Computed values

GeSb2Te4 in #160 ([1-100], [0001] shear strain component = +0.75%) was studied in rVV10, where its energy relative to the unstrained cell equals 0.062 meV/atom and its shear stress equals 0.081 GPa.
Within rev-vdW-DF2, InN ([1-100], [0001] shear strain component = +4.5%) is found to have an energy relative to the unstrained cell of 4.497 meV/atom and a shear stress of 1.995 GPa.
Within r2SCAN+D3(BJ), Sn3TiS3Se5 in #156 (uniaxial strain ∥ [1-100]: +1.6%, transverse dimensions constant) is found to have an energy relative to the unstrained cell of 2.296 meV/atom and a uniaxial stress, positive in tension of 1.875 GPa.
Within PET-OMat-S+D3(BJ) (machine-learned potential), CuPt-type GaInP2 (under biaxial strain of +1% in the (10-10) plane) is found to have an energy relative to the unstrained cell of 1.979 meV/atom and a mean in-plane stress, positive in tension of 1.372 GPa.
TiMoGe2Si2 in Amm2 (+2% uniaxial strain along [001]) was studied in CHGNet 0.3.0 (machine-learned potential), where its energy relative to the unstrained cell equals 1.750 meV/atom and its uniaxial stress, positive in tension equals 1.287 GPa.
Within Stillinger-Weber (force field), Hg2Cd3S5 in #160 (-2% [0001] uniaxial strain) is found to have an energy relative to the unstrained cell of 3.070 meV/atom and a uniaxial stress, positive in tension of -1.957 GPa.
wolframite InTaO4 in P2/c (-0.5% biaxial strain in the (001) plane) was studied in DFT-r2SCAN, where its energy relative to the unstrained cell equals 0.579 meV/atom and its mean in-plane stress, positive in tension equals -1.546 GPa.
Within DFT-PBEsol, HfSiO4 in I41/amd (+3% biaxial strain in the (001) plane, other dimensions held) is found to have an energy relative to the unstrained cell of 26.67 meV/atom and a mean in-plane stress, positive in tension of 12.03 GPa.
Within DFT-PBEsol, HgZnTe2 in #156 (under biaxial strain of +1.5% in the (11-20) plane) is found to have an energy relative to the unstrained cell of 3.208 meV/atom and a mean in-plane stress, positive in tension of 1.119 GPa.
Within r2SCAN+rVV10, PbBrI in #11 (under biaxial strain of -1% in the (100) plane) is found to have an energy relative to the unstrained cell of 0.682 meV/atom and a mean in-plane stress, positive in tension of -0.278 GPa.
Ca3GeO in Imma (+2.25% biaxial strain in the (001) plane) was studied in DFT-r2SCAN, where its energy relative to the unstrained cell equals 9.154 meV/atom and its mean in-plane stress, positive in tension equals 3.001 GPa.
Within DFT-r2SCAN, Tl2MgSiSe4 in #121 (under biaxial strain of +1% in the (001) plane) is found to have an energy relative to the unstrained cell of 0.956 meV/atom and a mean in-plane stress, positive in tension of 0.555 GPa.
Within SevenNet-0 (machine-learned potential), SrThCl6 in R-3 (+1.5% shear strain between [11-20] and [0001]) (remark: doubtful: it relaxed to a cell whose proportions differ from the given one's by over 8%) is found to have an energy relative to the unstrained cell of 0.141 meV/atom and a shear stress of 0.085 GPa.
Within DFT-PBEsol, CdHgSeTe in Pm (-0.8% uniaxial strain along [001]) is found to have an energy relative to the unstrained cell of 0.227 meV/atom and a uniaxial stress, positive in tension of -0.294 GPa.
Within SOGGA, Al2GaP3 in #119 (+1.2% [001] uniaxial strain) is found to have an energy relative to the unstrained cell of 0.758 meV/atom and a uniaxial stress, positive in tension of 1.050 GPa.
CdI2-type SiS2 (under biaxial strain of +3% in the (0001) plane) was studied in BEEF-vdW, where its energy relative to the unstrained cell equals 22.07 meV/atom and its mean in-plane stress, positive in tension equals 5.763 GPa.
GeSiN2O in Cm (+0.5% biaxial strain in the (001) plane) was studied in DFT-r2SCAN, where its energy relative to the unstrained cell equals 0.444 meV/atom and its mean in-plane stress, positive in tension equals 1.416 GPa.
Within rigid-ion Morse (force field), ZrCaGeO5 in #15 (under biaxial strain of -1.6% in the (001) plane) is found to have an energy relative to the unstrained cell of 5.061 meV/atom and a mean in-plane stress, positive in tension of -3.777 GPa.
ZrSiC2 in #156 (under biaxial strain of +1.2% in the (0001) plane) was studied in DFT-PBEsol, where its energy relative to the unstrained cell equals 2.282 meV/atom and its mean in-plane stress, positive in tension equals 2.391 GPa.
rock-salt BaO in Fm-3m (+2.4% biaxial strain in the (001) plane, other dimensions held) was studied in optB88-vdW, where its energy relative to the unstrained cell equals 12.63 meV/atom and its mean in-plane stress, positive in tension equals 3.613 GPa.
TaHfScO6 in #102 (+3% [100] uniaxial strain) was studied in DFT-r2SCAN, where its energy relative to the unstrained cell equals 4.891 meV/atom and its uniaxial stress, positive in tension equals 4.455 GPa.
Nb4B2SnTe in P-6m2 (+2.4% uniaxial strain along [11-20]) was studied in MACE-MPA-0 (machine-learned potential), where its energy relative to the unstrained cell equals 4.933 meV/atom and its uniaxial stress, positive in tension equals 3.878 GPa.
Se in #152 ([11-20], [0001] shear strain component = +1.5%) was studied in vdW-DF2, where its energy relative to the unstrained cell equals 0.376 meV/atom and its shear stress equals 0.252 GPa.
Hg3Cd3Se5Te in #156 (under biaxial strain of -0.5% in the (10-10) plane) was studied in PET-OMat-S (machine-learned potential), where its energy relative to the unstrained cell equals 0.272 meV/atom and its mean in-plane stress, positive in tension equals -0.296 GPa.